Simulation summary

ordered Zr0.4Ti0.6 (R-3m, #166) | EAM (force field) | shear modulus (Hill average): 23.09 GPa | Young's modulus (Hill average): 64.56 GPa | elastic constant C11: 171.8 GPa | elastic constant C12: 84.41 GPa | elastic constant C13: 59.61 GPa | elastic constant C33: 199.2 GPa
Yb2SO (P4/mmm, #123) | MACE-MPA-0+D3(BJ) (machine-learned potential) | shear modulus (Hill average): 46.84 GPa | Young's modulus (Hill average): 122.7 GPa | elastic constant C11: 187.1 GPa | elastic constant C12: 103.1 GPa | elastic constant C13: 39.55 GPa | elastic constant C33: 231.3 GPa